First-principles data

With B3PW91, we obtain for K₂AgSb (space group Cmcm, #63) (uniaxial strain ε = -2.25% along [100]) a calculated E_g of 2.11 eV.

Calculations on Nb₂Ru₂CN₂ (space group Imm2, #44) with HSE03 yield a calculated E_g of 0.00 eV.

Calculations on PdRh2Zn (space group I-4m2) with SCAN+rVV10 yield a calculated E_g of 0.00 eV.

With GLLB-SC, we obtain for InAlPSb (space group Pmm2) (at 2 GPa) a calculated E_g of 0.75 eV.

With HSE06, we obtain for Nb₂WTiSi₄ (space group Pmm2, #25) a calculated E_g of 0.00 eV.

Calculations on Mg₂BeHgZn₂Te₃S₃ (space group P1, #1) with optPBE-vdW yield a calculated E_g of 1.13 eV.

Calculations on CsInTe₂ (space group I4̄m2, #119) with GW (G0W0 from HSE06) yield a calculated E_g of 1.95 eV. When CsInTe2 (I4/mcm) is measured, the band gap is 2.16 eV.

Calculations on CaCo₂GeP (space group I4mm, #107) with HSE06 yield a calculated E_g of 0.00 eV.

With M06, we obtain for BiSbTe₃ (space group Pmn2₁, #31) a calculated E_g of 1.47 eV.

With HSE06, we obtain for wurtzite BeS a calculated E_g of 4.67 eV. Experiment gives BeS (F-43m) a band gap of 5.5 eV.

Calculations on ZrTi2Se6 (space group P-3m1) (-1.2% uniaxial strain along [1-100]) with LDA yield a calculated E_g of 0.00 eV.

Calculations on defect chalcopyrite CdAl₂S₄ (space group I4̄, #82) with HSE06 yield a calculated E_g of 3.94 eV. Experiment gives it a band gap of 4.2 eV (tetragonal, approximate).

Calculations on LiThNSe (space group R3̄m, #166) (+4.5% [112̄0]/[11̄00] shear strain) with PBE0-1/3 yield a calculated E_g of 4.06 eV.

With HSEsol, we obtain for Sr₄Bi₂O (space group I4/mmm, #139) a calculated E_g of 1.36 eV.

With LDA, we obtain for SnGeSeTe (space group P21/m) (+1% uniaxial strain along [010]) (remark: doubtful: the gap is so narrow that the bands may be crossed or inverted) a calculated E_g of 0.10 eV.

With HSE06, we obtain for HgGaAlTe₃Se (space group P1, #1) a calculated E_g of 1.84 eV.

Calculations on α-Zn₂V₂O₇ (space group C2/c, #15) (biaxially strained by +3% in the (001) plane) with PBEsol yield a calculated E_g of 2.54 eV.

With HSE06, we obtain for Pb3ZnSe4 (space group Amm2) a calculated E_g of 0.89 eV.

With HSE06@PBE, we obtain for SrZn₂As₂ (space group P3̄m1, #164) a calculated E_g of 1.09 eV.

With HSE06@PBE, we obtain for LiBaAs (space group P6̄m2, #187) a calculated E_g of 1.23 eV.

With HSE06, we obtain for LiCuGa₂Se₄ (space group I4̄2m, #121) a calculated E_g of 1.60 eV.

Calculations on InSnS₃ (space group P3̄1m, #162) with evGW@r2SCAN yield a calculated E_g of 1.38 eV.

Calculations on GeSc4STe6 (space group P-3m1) with r2SCAN+SOC yield a calculated E_g of 0.18 eV.

Calculations on ordered Mg₂NCl₀.₅I₀.₅ (space group R3̄m, #166) with PBEsol yield a calculated E_g of 0.43 eV.

Calculations on InGaAlAs₃ (space group P3m1, #156) (uniaxial strain ε = +3% along [0001]) with LDA (VWN) yield a calculated E_g of 0.00 eV.

Calculations on Cu2PdSn (space group P4/mmm) with r2SCAN+rVV10 yield a calculated E_g of 0.00 eV.

Calculations on SrNiAuZn₂ (space group Cmcm, #63) with HSE06 yield a calculated E_g of 0.00 eV.

With HSE06+D3(BJ), we obtain for monoclinic As2Se3 (space group P21/c) a calculated E_g of 2.05 eV. In the lab, it shows a band gap of 2.1 eV (crystalline).

Calculations on ordered In₀.₂Ga₀.₆Al₀.₂As₀.₄Sb₀.₆ (space group Cm, #8) (under 6 GPa) with CAM-B3LYP (remark: doubtful: the k-points may have missed a band edge, or a crossing of bands) yield a calculated E_g of 4.10 eV.

With GW (G0W0 from HSE06), we obtain for SrMgS₂O₈ (space group R3̄, #148) (in the BaMgS₂O₈ lattice) a calculated E_g of 9.18 eV.

Calculations on anatase TiO₂ (biaxially strained by -1% in the (100) plane) with HSE06 yield a calculated E_g of 3.60 eV. Experimentally, unstrained TiO2 (anatase, I41/amd) has a band gap of 3.2 eV.

With HSE06, we obtain for CuScO2 (space group C2/m) a calculated E_g of 3.63 eV. In the lab, CuScO2 (phase not stated) shows an optical gap of 3.3 eV.